tetragonal Na₂B₃ [I4/mmm] by hybrid DFT (HSE06) => calculated band gap 1.26 eV
tetragonal Ba₃TeF₄ [P4/mmm] by hybrid DFT (HSE06) => calculated band gap 3.34 eV
rhombohedral FeF3 [R-3c] by r2SCAN+U => calculated band gap 4.15 eV
monoclinic Hg₃(AsO₄)I [Cc] by HSE06+D3 => calculated band gap 2.54 eV